Computed values

Hg1 Mo1 O4 (C2/c, no. 15) by HSE06 => calculated lowest direct bandgap 3.74 eV
Ag2 Ga2 S1 Se3 (C2, no. 5) by r2SCANh => calculated lowest direct bandgap 1.68 eV, calculated band gap including spin-orbit coupling 1.65 eV, theoretical density 5.43 g/cm3, ΔE vs. competing phases 2 meV/atom